First-principles data

Crystal & Symmetry & Theory & b-axis hole effective mass [m0] & Hole effective mass mh* normal to the (001) plane [m0] & a-axis hole effective mass [m0] \\
\hline
Ge(SO4)2·2H2O & P21/c & r²SCAN+rVV10 & 4.4 & 7.9 & 22 \\